Calculated properties

compound & space group & system & method & remark & result \\
\hline
Al₃Cu₂RhZr₃ & P6̄2m & - & r²SCAN+rVV10 & doubtful: the average over energy may be far from the value at the Fermi level itself, and can even change the other way & mean density of states in a window of roughly ±0.4 eV centred on E_F 0.682 states/eV per atom \\
AuSr₂ & Pnnm & neutral Sr interstitial (Srᵢ), 24-atom cell, Au-rich & vdW-DF2 & doubtful: it includes the strain energy of another functional's geometry & E_f 1.6 eV \\
Pd₄Si & P4/nbm & - & HISS & - & computed bandgap 0.0 eV \\
Ti₃Hf₄C₂N₅ & R3m & - & GGA-PBEsol & - & mean density of states in a window of roughly ±0.4 eV centred on E_F 0.306 states/eV per atom \\
TiZrHfTe₆ & P3m1 & Bi at the Hf position (BiHf), 1 in 4 & r²SCAN+D3(BJ) & - & unit-cell parameter a 3.958 Å; c-axis lattice parameter 19.90 Å; mean dopant–neighbour distance over the 6 closest atoms 3.021 Å; ΔV/V (per-atom volumes) 2.069 % \\
MoW₄Ta & P2₁/m & - & r²SCAN+rVV10 & - & computed bandgap 0.0 eV \\
IrBaGe & P4/nmm & - & HISS+SOC & - & mean density of states in a window of roughly ±0.2 eV centred on E_F 0.538 states/eV per atom \\
Sn₄La₄ZnMg₃ & C2/m & - & r²SCAN & - & volume per atom 28 Å3/atom \\
CoIrTiSi & F4̄3m & (1 1 0)-oriented surface, 10.4 Å film & GGA-PBEsol & not the ground state & work function Φ 4.5 eV \\
V₂CGe & R3m & (112̄0)-oriented surface, 4.4 Å film & HSE12s & doubtful: it includes the strain energy of another functional's geometry & surface formation energy 2.5 J m-2 \\
ZrCoNiSn & F-43m & (110) surface, 11.0 Å film & HSE & - & computed bandgap 0.0 eV \\
AlIn₂Te₄ & I4̄2m & (1 0 1)-oriented surface, 17.0 Å film & HSE & doubtful: it includes the strain energy of another functional's geometry & surface formation energy 0.2 J m-2 \\
A15 niobium-germanium & - & - & PET-OMat-S (machine-learned potential) & - & shear modulus (VRH average) 62.75 GPa; E_Hill 166.6 GPa; stiffness matrix element C11 256.0 GPa; stiffness matrix element C12 113.1 GPa; stiffness matrix element C44 57.56 GPa; VRH Poisson's ratio 0.327 \\
TlWO₄ & Cmmm & - & WC & - & computed bandgap 0.0 eV \\
TaHfC₂ & P4/nmm & (1 1 0)-oriented surface, 11.3 Å film & SG4 & - & work function Φ 3.4 eV \\
Sn₂YMg & P4/mmm & neutral Mg on the Sn site (MgSn), 32-atom cell, from the pure elements & HSE & doubtful: it includes the strain energy of another functional's geometry & E_f 0.2 eV \\